With PBEsol, we obtain for the (010) monoclinic HZO surface [No. 11] (thickness t = 7.2 Å) a CBM depth below vacuum of 2.5 eV.

Calculations on the (110) surface of Li2PdIn [F-43m] (8.9 Å film) with CHGNet 0.3.0 (machine-learned potential) yield a γ_surf of 0.4 J/m2.